DFT results

With r2SCAN+D3(BJ)-ATM, we obtain for NbSbP2O10 (No. 99) (remark: doubtful: it includes the strain energy of another functional's geometry) an energy of mixing from NbPO5 and SbPO5 in the P4/nmm structure of 5.701 meV/atom.